Simulation summary

G0W0@r²SCAN predicts that HgNi3O4 (space group P-3m1) (start: r²SCAN) has an exchange splitting of the conduction band minimum from G0W0 on top of r2SCAN of 0.00 eV and a quasiparticle spin splitting of the VB edge in r²SCAN-based G_0W_0 of 0.00 eV.